Simulation summary

At the DFT-r2SCAN level, V_O defect in amorphous InGaZnO<sub>4</sub> with a low density of 4.75 g/cm³ (168-atom model no. 6, E<sub>F</sub> = E<sub>CBM</sub>, chemical potential from ½O<sub>2</sub>) (remark: a learned potential made the glass; not checked against measurements) shows a combined formation (lowest) and long-range migration energy, E<sub>f</sub> + E<sub>b</sub>, in the +2 charge state of 4.23 eV.
At the DD-PBE0 level, H_i defect in amorphous In-Ga-Zn oxide, cation ratio In:Ga:Zn = 2:1:2 (161-atom model no. 3, E<sub>F</sub> = E<sub>CBM</sub>, chemical potential from ½H<sub>2</sub>) (remark: a learned potential made the glass; the activation energy is too high, to judge by measurements) shows a combined formation (lowest) and long-range migration energy, E<sub>f</sub> + E<sub>b</sub>, in the +1 charge state of 0.39 eV.
According to DFT-r2SCAN, an O vacancy in amorphous In-Zn oxide (In:Zn = 5:1) (mean over samples, Fermi level at the conduction band minimum, against ½O2) (remark: a learned potential made the glass; not checked against measurements) has a combined formation (lowest) and long-range migration energy, E<sub>f</sub> + E<sub>b</sub>, in the +2 charge state of 2.15 eV.
According to HSE06 (relaxed in HSE06), H_i in amorphous Ga<sub>2</sub>O<sub>3</sub> (180-atom model no. 6, E<sub>F</sub> = E<sub>CBM</sub>, chemical potential from ½H<sub>2</sub>) (remark: a learned potential made the glass; the activation energy is too high, to judge by measurements) has a combined formation (lowest) and long-range migration energy, E<sub>f</sub> + E<sub>b</sub>, in the +1 charge state of 1.19 eV.
At the DFT-HSE06 level, oxygen vacancy in amorphous mixed Ga–Zn oxide, metal ratio Ga:Zn = 1:5 (150-atom model no. 2, E<sub>F</sub> = E<sub>CBM</sub>, chemical potential from ½O<sub>2</sub>) (remark: a learned potential made the glass; not checked against measurements) shows a combined formation (lowest) and long-range migration energy, E<sub>f</sub> + E<sub>b</sub>, in the +2 charge state of 4.44 eV.